Simulation summary

* *NH$_3$ + *F → *NH$_2$ + *HF on Mo(110): r2SCAN+rVV10//rev-vdW-DF2 (remark: the same calculation in rev-vdW-DF2 missed its lab check) activation energy E$_a$ (reference: reactants adsorbed separately) 1.06 eV
* hcp Ru(0001) / 15.8 O atoms nm⁻² / hcp Ru(0001), stack order bottom → top, close-packed rows ∥: PBEsol + Landauer transport (remark: the same calculation in r2SCAN missed its lab check on sharp joins of pure metals; an idealized interface) area-normalized resistance 0.644 fΩ m², mean electron reflection probability 52.1 %, specific Landauer conductance (per unit area) 0.8090 ×10¹⁵ S/m²